First-principles data

rhombohedral LaWN3 was studied in DD-r²SCANH with spin-orbit coupling, where its DD-r²SCANH Eg(min. direct) − Eg(fundamental) equals 0.25 eV. Within DD-r²SCANH with spin-orbit coupling, BaPbS2 (P4/mmm) is found to have a DD-r²SCANH Eg(min. direct) − Eg(fundamental) of 0.00 eV. Within DD-r²SCANH with spin-orbit coupling, TlLaSnCl6 (P3) is found to have a DD-r²SCANH Eg(min. direct) − Eg(fundamental) of 0.00 eV. Within DD-r²SCANH with spin-orbit coupling, Sr2GaNbO6 (I4/mmm) is found to have a DD-r²SCANH Eg(min. direct) − Eg(fundamental) of 0.14 eV. Within DD-r²SCANH with spin-orbit coupling, CaLu2Te2Br4 (C2/m) is found to have a DD-r²SCANH Eg(min. direct) − Eg(fundamental) of 0.13 eV. Within DD-r²SCANH with spin-orbit coupling, PbMg(CO3)2 (R-3) is found to have a DD-r²SCANH Eg(min. direct) − Eg(fundamental) of 0.11 eV. AgC4N3 (Fdd2) was studied in DD-r²SCANH with spin-orbit coupling, where its DD-r²SCANH Eg(min. direct) − Eg(fundamental) equals 0.22 eV. Within DD-r²SCANH with spin-orbit coupling, TlPbCl3 (Cmcm) is found to have a DD-r²SCANH Eg(min. direct) − Eg(fundamental) of 0.20 eV. Within DD-r²SCANH with spin-orbit coupling, tetragonal PbBi2Ta2O9 is found to have a DD-r²SCANH Eg(min. direct) − Eg(fundamental) of 1.08 eV. Within DD-r²SCANH, LiN3 (C2/m) is found to have a DD-r²SCANH Eg(min. direct) − Eg(fundamental) of 0.52 eV. Within DD-r²SCANH with spin-orbit coupling, Cs2ThO3 (C2/m) is found to have a DD-r²SCANH Eg(min. direct) − Eg(fundamental) of 0.06 eV. Sr(HF)2(HF2)F (P1) was studied in DD-r²SCANH with spin-orbit coupling, where its DD-r²SCANH Eg(min. direct) − Eg(fundamental) equals 0.00 eV. CaZn2P2 (P-3m1) was studied in DD-r²SCANH with spin-orbit coupling, where its DD-r²SCANH Eg(min. direct) − Eg(fundamental) equals 0.37 eV. Rb2SbCl2F3 (Cmc21) was studied in DD-r²SCANH with spin-orbit coupling, where its DD-r²SCANH Eg(min. direct) − Eg(fundamental) equals 0.04 eV. Within DD-r²SCANH with spin-orbit coupling, ZrNF (P21/c) is found to have a DD-r²SCANH Eg(min. direct) − Eg(fundamental) of 0.47 eV. Li2SrNb2O7 (I4/mmm) was studied in DD-r²SCANH with spin-orbit coupling, where its DD-r²SCANH Eg(min. direct) − Eg(fundamental) equals 0.48 eV. CaBr2O4 (C2/m) was studied in DD-r²SCANH with spin-orbit coupling, where its DD-r²SCANH Eg(min. direct) − Eg(fundamental) equals 0.06 eV. CaMgZr2N4 (R3m) was studied in DD-r²SCANH with spin-orbit coupling, where its DD-r²SCANH Eg(min. direct) − Eg(fundamental) equals 0.60 eV. Within DD-r²SCANH with spin-orbit coupling, rosiaite (PbSb2O6) is found to have a DD-r²SCANH Eg(min. direct) − Eg(fundamental) of 0.41 eV. Within DD-r²SCANH with spin-orbit coupling, rock salt CsCl (Fm-3m) is found to have a DD-r²SCANH Eg(min. direct) − Eg(fundamental) of 0.08 eV. Within DD-r²SCANH with spin-orbit coupling, Li2MgI4 (I-42m) is found to have a DD-r²SCANH Eg(min. direct) − Eg(fundamental) of 0.00 eV. BaNbO3F (Cmc21) was studied in DD-r²SCANH with spin-orbit coupling, where its DD-r²SCANH Eg(min. direct) − Eg(fundamental) equals 0.62 eV. Within DD-r²SCANH, KAlS2 (Pna21) is found to have a DD-r²SCANH Eg(min. direct) − Eg(fundamental) of 0.00 eV. CsIBr2 (Pnma) was studied in DD-r²SCANH with spin-orbit coupling, where its DD-r²SCANH Eg(min. direct) − Eg(fundamental) equals 0.01 eV.